Simulation summary

r²SCAN with HSE06 band edges gives a zirconium dopant on an yttrium site (Zr$_{Y}$) in Y$_{3}$O$_{4}$Br [Cmcm] (Wyckoff position 4c at (0, 0.38, 0.25), growth conditions giving the defect its lowest formation energy) (remark: further charges may be stable) a formation energy with Fermi level at valence band top (charge +1) of -4.12 eV and a formation energy with Fermi level at valence band top (charge -1) of 7.04 eV.
r²SCAN with HSE06 band edges predicts that antisite carbon on the boron sublattice (C$_{B}$) in CaB$_{2}$C$_{2}$ [I4/mcm] (defect formation energy minimized over growth conditions) has a formation energy with Fermi level at valence band top (charge +1) of -0.35 eV and a formation energy with Fermi level at valence band top (charge 0) of 0.62 eV.
r²SCAN with HSE06 band edges predicts that Cd on Mg's site in Mg2CdS3 [Fdd2] (site 8a at 0 0 0.5, in the growth that favours it most) has a formation energy with Fermi level at valence band top (charge +2) of 0.14 eV, a formation energy with Fermi level at valence band top (charge +1) of -0.06 eV and a formation energy with Fermi level at valence band top (charge 0) of -0.01 eV.
r²SCAN+rVV10 with HSE06 band edges gives a selenium-site vacancy (V$_{Se}$) in ordered Cd$_{0.5}$Zn$_{0.5}$Se [R3m] (3a site (0, 0, 0.62), most favorable growth conditions for the defect) a formation energy with Fermi level at valence band top (charge +2) of -0.13 eV, a formation energy with Fermi level at valence band top (charge +1) of 0.73 eV, a formation energy with Fermi level at valence band top (charge 0) of 0.75 eV and a formation energy with Fermi level at valence band top (charge -1) of 3.32 eV.